Computed values

formula; space group; functional; remark; D(E) averaged from about 0.4 eV below to about 0.4 eV above E_F [states/eV per atom]
SrNiS₃; P6₃/mmc, hexagonal; r2SCAN+rVV10; doubtful: the average over energy may be far from the value at the Fermi level itself, and can even change the other way; 0.412